First-principles data

formula  space group  method  result
Sr3CrAs3  #64  r2SCAN+rVV10  site-resolved magnetic moment (Cr) 2.93 μ_B
Cs2Cu3CrF12  R-3m  r2SCAN+U  site-resolved magnetic moment (Cr) 1.67 μ_B
NaHg2UCl6  #225  r2SCAN+U  site-resolved magnetic moment (U) 1.15 μ_B; site-resolved magnetic moment (Cl) -0.04 μ_B
Hf2Cr3Ir  P63/mmc  DFT-r2SCAN  site-resolved magnetic moment (Hf) -0.15 μ_B; site-resolved magnetic moment (Ir) 0.04 μ_B
CrPd4PtP  #123  DFT-r2SCAN  site-resolved magnetic moment (Cr) 3.43 μ_B; site-resolved magnetic moment (P) -0.03 μ_B
AgCu2PdF8  C2/m  DFT-r2SCAN  site-resolved magnetic moment (Ag) 0.39 μ_B; site-resolved magnetic moment (Cu) 0.78 μ_B; site-resolved magnetic moment (Pd) -1.20 μ_B
V2NiPt8  Immm  DFT-r2SCAN  site-resolved magnetic moment (V) -0.14 μ_B; site-resolved magnetic moment (Ni) 0.80 μ_B
RbPtNp2S4  #63  DFT-r2SCAN  site-resolved magnetic moment (Pt) -0.14 μ_B; site-resolved magnetic moment (Np) 3.43 μ_B
MnNi4Zn  #12  DFT-r2SCAN  site-resolved magnetic moment (Mn) 3.55 μ_B; site-resolved magnetic moment (Zn) -0.03 μ_B
Na4Bi3MnS8  R-3m  DFT-r2SCAN  site-resolved magnetic moment (Mn) 3.99 μ_B
Fe7Pt  Im-3m  DFT-r2SCAN  site-resolved magnetic moment (Pt) 0.58 μ_B
Rb4Ac3PuTe8  R-3m  r2SCAN+rVV10  site-resolved magnetic moment (Pu) 5.00 μ_B